Crystal & System & Method & Remark & Result \\
\hline
bare, unpassivated amorphous InGaZnO4 & intact adsorbed H2O, surface coverage 0.86 nm⁻² & r2SCAN on r2SCAN+rVV10 geometries & one small patch, and a learned potential made the glass; at best metastable, as a reacted form is lower & shift of the vacuum level by the adsorbate (relative to the adsorbate-free surface) -0.62 eV \\
amorphous SiO2 with 4.1 OH/nm² & reaction O-H* + HfCl4 → O-HfCl3* + HCl at a full inhibitor layer of methanesulfonic acid (bound by MeSO3H + OH* → CH3SO3* + H2O; 3.4 per nm²), less one molecule per cell,, lateral cell area 1.45 nm², under 10 Pa of gas & transition-state theory on r2SCAN+rVV10 & not checked against measurements; one patch of a glass that a learned potential made; the slab has a lower form; with estimated vibrations & log10 of the net rate per site in s⁻¹, ignoring competing reactions (150 °C) 2.7; log10 of the net rate per site in s⁻¹, ignoring competing reactions (250 °C) 2.8; log10 of the net rate per site in s⁻¹, ignoring competing reactions (350 °C) 2.2 \\